DFT (PBE) run on trigonal ordered Hg₀.₅Zn₀.₅Se (space group P3m1), +2% uniaxial strain parallel to [0001] finished: strain energy per atom = 2.175 meV/atom, σ_uniaxial (tensile > 0) = 1.261 GPa
DFT (PBE) run on tetragonal CdCoO₂ (space group P4̄m2) (remark: not the ground state) finished: volume per atom = 13.9 A^3/atom